Simulation summary

ωB97M-V//ωB97X-D3(BJ) run on gaseous ZrCl4(NCMe), name: (acetonitrile)tetrachlorozirconium (remark: not checked against measurements; the ion may have a lower form) finished: adiabatic EA with rearrangement of the anion = 1.42 eV
HSE06 on r2SCAN geometries run on non-crystalline Ga-Zn oxide of metal composition Ga:Zn = 2:1, O atom (bonded to 2 Ga and 1 Zn; 3.85 Å from the defect) at an O vacancy (charge +2; the missing O was bonded to 2 Ga and 1 Zn; nearest metals Ga at 1.9 Å, Ga at 2.2 Å, Zn at 2.5 Å, Ga at 3.4 Å and Ga at 3.5 Å) (remark: such values missed their lab check; a learned potential made the glass) finished: ¹⁷O quadrupolar coupling constant C_Q = 5.35 MHz
DD-PBE0 on HSE06 geometries run on monoclinic HfO2 (P21/c), Sn on Hf's site next to interstitial O, charge -1, spin 1/2, about C1 symmetry, nucleus: Hf with 7 O at 2.04 to 2.25 Å, 3.19 Å from the atom with the most spin (remark: this charge is never the stable one; the isotropic part lacks core polarization) finished: ¹⁷⁷Hf isotropic hyperfine parameter a_iso = -10.2 MHz, ¹⁷⁷Hf anisotropic hyperfine parameter b (A∥ = a + 2b) = -0.37 MHz
optB88-vdW//rev-vdW-DF2 run on H2 adsorbed on Ir(111) precovered with 7.8 NH per nm², 1.03 nm² cell (remark: the same calculation in rev-vdW-DF2 missed its lab check on clean surfaces; the layer rearranges into a lower form than its reference) finished: E_ads (negative if bound) = -0.13 eV, change in E_ads with respect to the pristine surface (positive = less strongly bound) = -0.07 eV
r2SCAN+rVV10 on rescaled rev-vdW-DF2 geometries run on inward F diffusion at the RuSi(110) surface (CsCl structure, Ru/Si termination), 1.4 F atoms/nm², from its most stable site on the surface to that up to 2.15 Å deep (remark: not checked against measurements; the shallow and deep sites lie at nearly one depth; the saddle leads to a state with a displaced host atom) finished: overall electronic energy barrier (w/o ZPVE) = 5.51 eV
harmonic transition-state theory on optB88-vdW//rev-vdW-DF2 run on the reaction Si3H8* → SiH3SiHSiH3* + H* on Ni-terminated δ-Ni2Si(100) (axes b < a < c) precovered with 2.9 PF3 per nm², 1.05 nm² cell (remark: the same calculation in rev-vdW-DF2 missed its lab check on clean surfaces' barriers; the layer rearranges into a higher form than its reference, and a lower one may exist) finished: log10 of the unblocked reaction probability per gas-surface encounter at 300 °C (no blocking by the layer) = 0.0
HSE06-D3(BJ)//r2SCAN+rVV10 run on hydroxylated α-Al2O3(0001), with 15.3 bridging OH per nm², reaction O-AlMeCl* + O → O-AlCl(CH2)* + OH (hydrogen abstraction by a radical; following O-H* + AlMe2Cl → O-AlMeCl* + CH4; the grafted Al is bonded to one O and two OH of the surface), 1.37 nm² cell finished: lowest unoccupied energy level of the product slab with respect to vacuum, without any gaseous by-product = -2.52 eV
r2SCAN+rVV10 run on (10-10) surface of β-Si3N4 bearing 4.5 NH2 and 4.5 NH per square nanometer, band of the N-H stretch of weakly hydrogen-bonded NH bonded to Hf and Si (one mode per cell) at the reacting site after the step N-H* + Hf(NMe2)4 → N-Hf(NMe2)3* + HNMe2, 1.3 nm² cell (remark: such values missed their lab check in r2SCAN+rVV10; the product may have lower forms) finished: band position (harmonic approximation) = 3504 cm^-1, ω_harm (D in place of H) = 2557 cm^-1
RPBE run on SrF2 (Fm-3m), fluorite-type structure, in shear on (001) along [100], other stresses relaxed (remark: the same calculation in r2SCAN missed its lab check; in r2SCAN an instability sets in before the peak) finished: theoretical shear strength at the first true-stress peak = 6.33 GPa
HSE06 (partly with r2SCAN force constants) + T-matrix and Boltzmann transport run on cubic diamond (carbon), F interstitial (F_i), charge -1, no free-carrier scattering, 1e20 defects/cm³ (remark: the same calculation in r2SCAN missed its lab check on dopants that give free carriers; may not be converged in the phonon mesh; from a small supercell, whose images affect the defect strongly; rough, as an atom is too loosely held to be harmonic) finished: decrease in the lattice contribution to the thermal conductivity at room temperature = 61 %, defect contribution to the thermal resistivity at room temperature = 0.61 m K/kW
HSE06 run on wurtzite zinc monoxide (P63mc), Zn-site Pd (Pd_Zn), charge -1, spin 1/2, about Cs symmetry, nucleus: Zn with 4 O at 1.95 to 1.98 Å, 2.96 Å from the atom with the most spin, mean of 2 alike finished: C_Q(⁶⁷Zn) = -7.12 MHz, EFG asymmetry parameter η = 0.80, spin density integrated over the atom's Voronoi cell = 0.009 electrons, s contribution to the site's PAW-sphere spin magnetisation = -0.001 electrons, N_d↑ − N_d↓ in the atom's PAW sphere = 0.004 electrons
DD-r2SCAN + one-dimensional multiphonon theory with HSE06 coupling run on α-quartz silicon(IV) oxide, F–Hf complex (F_i–Hf_Si), net spin 0 μB at charge +1 and 1 μB at charge 0, in a metastable form at charge +1 (remark: the same atoms are lower as another defect; a lower electronic state was found; one vibration describes it poorly; such values missed their lab check badly, and real capture can be far faster) finished: hole capture cross-section σ_p at room temperature via direct multiphonon emission, defect charge q = 0 before capture = 2e-20 cm²
TASK run on a Ga vacancy near the interface of SiO2 on the polar faces of GaN, 5.9 Å into the GaN from interface 1, the Ga face, (0001), of GaN against SiO2, at a site bonded to 4 N (remark: one site in one model; the defect moves or rebonds away from this site; not converged with the cell's size; an unsure charge correction; a broken-symmetry spin state; the same calculation in HSE06 missed its lab check) finished: U_eff (q = +2) = -1.01 eV
LAK on r2SCAN geometries run on non-crystalline Ga-Zn oxide of metal composition Ga:Zn = 5:1, O atom (bonded to 3 Ga; to 3 Ga and 1 Zn without the defect; 2.64 Å from the defect) at interstitial H (charge +1; as a hydroxyl; nearest metals Ga at 2.3 Å, Ga at 2.5 Å, Zn at 2.6 Å, Ga at 2.6 Å and Zn at 3.1 Å) (remark: such values missed their lab check; a learned potential made the glass) finished: ¹⁷O quadrupolar coupling constant C_Q = 3.49 MHz
r2SCAN run on titanium(IV) carbide (Fm-3m), O interstitial (O_i), most stable site, O takes a site of C and pushes that atom out, O next to 6 Ti and 1 C, host C displaced off the lattice sites finished: d_min(O-Ti) = 2.11 angstrom, d_min(O-C) = 2.48 angstrom, off-centre distance of oxygen from the closest ideal carbon site (vacated) = 0.20 angstrom
r2SCAN with HSE06 band edges run on yttrium aluminum nitride YAl3N4 (Cm), K interstitial (K_i), an ordered alloy, in the growth that favours it most, with chemical potentials relative to the elements of 0 eV for K (remark: a lower state may be missing; not converged with the cell's size; not checked against measurements) finished: E_f(q = +1, E_F = E_VBM) = 1.12 eV, formation energy for E_F in the middle of the band gap = 2.98 eV